single Ru atom adsorbed on a pseudomorphic Nb bilayer on W(110) / r²SCAN+rVV10 (remark: not checked against measurements; the added element's arrangement is assumed) / ΔE_hop, easy direction 0.386 eV
the gas-phase dissociation GeClBr2 → GeBr2 + Cl / B2GP-PLYP-D3(BJ)//ωB97X-D3(BJ) (remark: not checked against measurements) / 0 K bond dissociation energy 2.01 eV
TiN(111), with a full layer of O in the places of the next N, after adsorbing 9.7 Cl per nm², 0.93 nm² cell / r²SCAN+rVV10 (remark: a rebuilt layer, which a real surface needn't reach; from a provisional projection) / mean ICOHP in the unmodified structure for the back bonds to O that remain intact when surface Ti binds 3 added Cl and is lifted -4.21 eV / avg. intact Ti-O back-bond ICOHP (after modification, lifted surface Ti bonded to 3 added Cl) -5.73 eV
surface dissociation step SiHCl* + * → SiCl* + H* on Ni/Si-terminated NiSi(111) / r²SCAN+rVV10//rev-vdW-DF2 (remark: not checked against measurements) / reaction energy E_rxn, non-interacting separate adsorbates -1.05 eV
amorphous phase of In-Ga-Zn-O with 2:1:2 cation stoichiometry, Zn atom (bonded to 4 O; 3.73 Å from the defect) at an O vacancy holding one H (charge +1; as H on metal; the missing O was bonded to 3 In and 1 Ga; nearest metals Ga at 1.8 Å, In at 2.4 Å, In at 2.5 Å, In at 2.5 Å and Ga at 3.6 Å) / r²SCAN (remark: not checked against measurements; a learned potential made the glass; without the cell's charged background, about 0.2 eV higher per unit of positive charge; with the core hole its sign may differ) / ΔEB(Zn 1s, initial state) with respect to the pristine-film Zn average -0.04 eV / initial-state ΔBE(Zn 1s) vs. the same atom without the defect 0.00 eV
reaction Ta(N(CH3)2)3N* + H* → Ta(N(CH3)2)2N* + HN(CH3)2* on N-terminated ε-TaN(10-11) / RPBE//rev-vdW-DF2 (remark: a lower path, on which other bonds change too, may exist) / ETS − EIS, with the reactants adsorbed separately as the initial state 2.13 eV
the gas-phase reaction SiH3(NMe2) + HF → SiH3F + HNMe2 / PBE0-D3(BJ) / magnitude of the imaginary vibrational frequency at the first-order saddle point 520 cm^-1 / interatomic distance between fluorine and hydrogen in the transition state, for the bond that breaks 1.254 Å / interatomic distance between silicon and nitrogen in the transition state, for the bond that breaks 1.841 Å / r‡(N···H), forming 1.170 Å / r‡(Si···F), forming 2.260 Å
clean Si(001)-2×1, strained by −1.5% in its plane, reaction GeH4(g) → GeH3* + H* (dissociative adsorption) at the two atoms of one dimer (bare Si and bare Si), 2.29 nm² cell / transition-state theory on HSE06-D3(BJ)//r²SCAN+rVV10 (remark: r2SCAN+rVV10 missed its lab check on barriers) / log10 k (s⁻¹) for barrier crossing from the adsorbed state, 800 °C 10.4 / log10 k (s⁻¹) for barrier crossing from the adsorbed state, 1000 °C 10.7
tetragonal diplatinum silicide in I4/mmm, No. 139, brittle cleavage parallel to the (100) crystallographic plane, cut between atomic planes 1.97 Å apart, with Pt and Si outermost on both sides / r²SCAN+rVV10 on r²SCAN geometries (remark: not checked against measurements) / work of cleavage into two relaxed (1×1) surfaces 4.00 J/m^2 / unrelaxed work of separation (both surfaces combined) 4.22 J/m^2 / ideal cleavage strength (rigid separation, estimated at the opening where the r2SCAN stress peaks) 31.3 GPa
gas-phase dissociative ionization e⁻ + Ga(SiMe3)Cl2 → Ga(SiMe3)Cl + Cl⁺ + 2 e⁻ / PBE0-D3(BJ)//ωB97X-D3(BJ) (remark: not checked against measurements) / minimum energy thermochemically required for the reaction at 0 K 17.24 eV
loss of SiH3 from SnH3(SiH3) to give SnH3 in the gas phase / CCSD(T)//ωB97X-D3(BJ) (remark: not checked against measurements) / 0 K bond dissociation energy 2.83 eV
one excess Ge atom in hydrogenated a-SiCN at 39 at.% H, charge +1, mean over cells' lowest sites / r²SCAN (remark: the glass is a bond-switching model) / QB(Ge) 0.71 e / total spin moment of the cell 1 Bohr magnetons
rhombohedral germanium telluride, point defect Au_Ge / HSE06 (remark: this method missed its lab check) / q_max (stable charge states) 0.00 e / lowest stable charge state -1 e
surface reaction RuF(ads) + H(ads) → Ru(ads) + HF(ads) on Ru(0001) / harmonic transition-state theory on r²SCAN+rVV10//rev-vdW-DF2 (remark: the same calculation in rev-vdW-DF2 missed its lab check on barriers; the saddle is only one stage's, and another may be higher; DFT didn't follow the whole path) / 200 °C forward rate constant per site at unit coverages, log10(k/s⁻¹) -3.9 / 300 °C forward rate constant per site at unit coverages, log10(k/s⁻¹) -0.8 / 400 °C forward rate constant per site at unit coverages, log10(k/s⁻¹) 1.4 / log10 of the reverse rate constant in s⁻¹ at 300 °C, per site at unit coverages 12.5
Ruddlesden-Popper phase Ba2ZrO4, (001) film at -2% biaxial strain, space group Cmce, the ideal Ruddlesden-Popper cell's axes a ≤ b / LDA (remark: the same calculation in PBEsol on the r2SCAN+rVV10 structure missed its lab check) / ion-clamped dielectric constant in the a direction 4.56 / ion-clamped dielectric constant along b 4.56 / optical-frequency dielectric constant for E ∥ c 4.64
a-Al2O3 with a surface OH coverage of 7.2 per nm², reaction O-H* + Ru(EtCp)2 → O-Ru(EtCp)* + EtCpH (Ru(EtCp)2 = bis(ethylcyclopentadienyl)ruthenium) at a full inhibitor layer of (dimethylamino)trimethylsilane (bound by SiMe3(NMe2) + H* → SiC3H9* + C2H7N; 2.7 per nm²), 1.11 nm² cell, gas at 10 Pa / transition-state theory on ωB97M-V//r²SCAN+rVV10 (remark: not checked against measurements; a higher saddle may lie on the way; from a constrained structure, not a true saddle; one patch of a glass that a learned potential made; the slab has a lower form; with estimated vibrations) / log10 of the net turnover frequency in s⁻¹ at 150 °C, neglecting competing reactions -35.1 / log10 of the net turnover frequency in s⁻¹ at 250 °C, neglecting competing reactions -28.9 / log10 of the net turnover frequency in s⁻¹ at 350 °C, neglecting competing reactions -24.6